According to HSE06, a tin substitutional on aluminum (Sn_Al) (next to 10 Al and 3 Co) in Co2Al5 in P63/mmc (1 in 20) has an energy of substitution of 1.22 eV.
According to TASK, P substituting for S in GaSF in Pnnm (1 in 8) has a theoretical width of the largest electronic gap close to EF of 2.019 eV and a theoretical highest occupied to lowest unoccupied eigenvalue gap of 2.019 eV.
At the HSE06 level, a neutral Zn vacancy (5-fold site) in Ba2MgZn3Al4 in P-4m2 (30-atom cell) shows an electronic DOS in a window of about ±0.4 eV centered on the Fermi energy of 0.430 states/eV per atom.
According to HSE06, a selenium substitutional on tellurium (Se_Te) (site 2 of 2) in In4SbTe3 in I4/mmm (1 in 12) has an electronic DOS in a window of about ±0.4 eV centered on the Fermi energy of 0.306 states/eV per atom.
According to HSE06, the MgScPd4Sn2 (11-20) surface in R-3m (11.4 Å film) (remark: doubtful: it includes the strain energy of another functional's geometry) has a surface energy γ of 1.10 J m⁻².
At the r2SCAN level, the Ba4PtAg2 (110) surface in C2/m (13.5 Å film) shows a surface energy γ of 0.54 J m⁻².
According to r2SCAN, Ba2ZnNAs in P21/m has a hole effective mass (harmonic mean over directions) of 0.315 m_0.
At the r²SCAN+rVV10 level, a lead substitutional on indium (Pb_In) in InGaSeTe in P63mc (1 in 8) (remark: doubtful: the moment doesn't fit the electron count, so bands are partly filled on this k-mesh) shows a total spin moment ms of the cell of 0.556 μB and a largest atomic spin magnetic moment of 0.099 μB.
At the HISS level, the Ac2Cu2O5 (001) surface in C2/m (9.8 Å film) shows an electronic DOS in a window of about ±0.2 eV centered on the Fermi energy of 0.136 states/eV per atom.
At the r2SCAN level, Na2MnBr2Cl2 in Pmm2 (remark: doubtful) shows a hole effective mass (harmonic mean over directions) of 1.960 m_0.
According to PBEsol, the (110) surface of Ti2NbCo in P4/mmm (8.5 Å film) has an electronic DOS in a window of about ±0.2 eV centered on the Fermi energy of 1.048 states/eV per atom.
At the HSE12s level, astatine in Cmce shows a theoretical band gap of 1.32 eV.
At the r2SCAN level, a germanium substitutional on beryllium (Ge_Be) in beryllium oxide in P42/mnm (1 in 16) shows an a-axis lattice constant of 4.719 Å, a c of 2.710 Å, a mean distance between the dopant and its 4 nearest neighbours of 2.028 Å and a ΔV_atom/V_atom of 5.543 %.
At the PBEsol level, a germanium substitutional on boron (Ge_B) in H4CuBO4Cl in P4/n (1 in 4) shows an energy of substitution of 2.61 eV.
At the HISS+SOC level, the Ga2AlAs3 (010) surface in Cc (6.9 Å film) shows an ionisation energy of 5.78 eV.
At the BEEF-vdW level, the MnCu2Ga (110) surface in Fm-3m (8.3 Å film) shows a workfunction of 4.64 eV.
According to rVV10, FeNb2S6 in Cm has a polycrystalline shear modulus in the Voigt-Reuss-Hill approximation of 24.97 GPa, an E_VRH of 64.45 GPa, a Γ-point frequency of the computational cell's topmost phonon branch of 394.7 1/cm and a ν_VRH of 0.291.
According to PBEsol, HfTi3C2N2 in R3m has a lowest optical-branch frequency at the BZ center (negative for an imaginary mode) of 125.7 1/cm.
At the r2SCAN level, a tantalum substitutional on yttrium (Ta_Y) (20-fold site) in YCuAl2 in C2/m (1 in 9) shows an energy of substitution of 2.84 eV.
According to PBEsol, Ti9Sc2Al25 in C2 (far pair) has an electronic DOS in a window of about ±0.4 eV centered on the Fermi energy of 0.572 states/eV per atom and an energy change ΔE on forming the pair from isolated defects of 0.591 eV.
According to r²SCAN+SOC, the HfAs (110) surface in Cmcm (10.0 Å film) has an electronic DOS in a window of about ±0.2 eV centered on the Fermi energy of 0.477 states/eV per atom.
At the r²SCAN+rVV10 level, a neutral vacant molybdenum site (Va_Mo) in a sheet of CoTeMoO6 (36-atom cell) (remark: not the ground state; doubtful) shows an ionisation energy of 6.03 eV.
At the PBEsol level, MgScIr4Ga2 in P4/mmm shows an electronic DOS in a window of about ±0.4 eV centered on the Fermi energy of 0.213 states/eV per atom.
According to r²SCAN+SOC, the Ba2TiSe4 (100) surface in I4/mmm (9.8 Å film) has an E_vac − E_CBM of 4.01 eV.